According to ωB97M(2)//PBE0-D3(BJ), the gas-phase reaction Si(iBu)(OMe)3 → Si(OMe)3 + iBu has a ΔH_diss(298 K) of the bond of 398.6 kJ/mol.
At the ωB97M-V/SMD//B3LYP-D4 with 12 explicit outer waters plus a DLPNO-CCSD(T) correction found without them level, the aqueous-phase reaction [Zn(H2O)6]²⁺ + C2H7NO → [Zn(C2H7NO)(H2O)4]²⁺ + 2 H2O (ligand, in any protonation state: ethanolamine) (remark: the same calculation in ωB97M-V/SMD missed its lab check; the method's mean absolute error on like measurements is 2.3 log units) shows a log K for binding at 25 °C of 6.4.
At the PBE0-D3(BJ) level, the gas-phase reaction Ti(NMe2)4(C2H4) → Ti(NMe2)4 + C2H4 (remark: not checked against measurements; a ligand is only loosely held) shows a ΔH_diss(298 K) of the bond of 12.1 kJ/mol and a reaction entropy at 298 K and 1 bar of 125 J/(mol K).
According to r²SCAN with half a core hole, an O atom (neighbours Zn at 1.93 Å (which has 4 O), In at 2.04 Å (5 O), In at 2.20 Å (6 O)) in amorphous phase of In-Ga-Zn-O with 1:2:1 cation stoichiometry (defect-free, quenched sample 1, 1 eV broadening, energy scale calibrated to ZnO's measured peak) (remark: such values missed their lab check; a learned potential made the glass) has a leading-edge position of the O K-edge XAS at σ_abs = 0.25 Mb of 530.91 eV, an absorption-weighted mean photon energy ⟨E⟩ at the O K edge from 528 to 548 eV of 538.33 eV, a position of the 1st of 3 absorption peaks at the O K edge of 533.9 eV, an O K-edge absorption peak energy (2nd of 3 peaks) of 538.3 eV and an O K-edge XANES peak position (peak 3 of 3) of 541.2 eV.
At the r²SCAN with HSE06 band edges level, a B_{O} center in GaInZnO4 (space group R3m) (on the 3a site with 3 Ga neighbours at a mean 1.91 Å) (remark: an unsure finite-size correction) shows a zero-phonon line for electron capture in charge state +5 of 1.59 eV, a relaxation energy E_rel (electron capture, initial charge +5) of 0.76 eV, a mean phonon energy E_ph for capture of an electron by the +5 charge state of 24 meV, a Huang–Rhys factor (lower bound) for electron capture in the +5 charge state of 31.7, a classical ΔE_b for nonradiative electron capture at charge +5 of 0.23 eV and an emission FWHM at room temperature for electron capture in charge state +5 of 0.48 eV.
According to transition-state theory on rev-vdW-DF2//r²SCAN+rVV10, the etch step (*Si)(*SiH)2SiH + HF(g) + H2O(g) → (*Si)(*SiH)2SiF + H2(g) + H2O(g) (HF replacing H, with H2O as the proton's relay) on H-covered Si(110) with one adatom bound to each topmost Si (1.25 nm² cell) (remark: r2SCAN+rVV10 missed its lab check on barriers) has a log10(k/s⁻¹) for barrier crossing from the adsorbed state at 25 °C of -8.1, a log10(k/s⁻¹) for barrier crossing from the adsorbed state at 250 °C of -0.4 and a log10(k/s⁻¹) for barrier crossing from the adsorbed state at 600 °C of 3.6.
At the PBE0-D3(BJ) on r²SCAN+rVV10 geometries level, one HF molecule in porous organosilicate glass (SiCOH) with two methyl groups to three Si (modelled as Si27C18O45H54) (at one cell's lowest site, centred 2.65 Å from the nearest atom of the undisturbed glass, closest contact H to O 1.66 Å) (remark: not checked against measurements; the glass is a bond-switching model) shows a solution energy (relative to the free gas, negative if bound) of -0.47 eV.
According to r2SCAN, the I2 stacking fault on (0001) in CdS (space group P6_3mc) (under 2% compressive biaxial strain in the plane) (remark: not checked against measurements) has a fault energy per unit area of 8.6 mJ/m².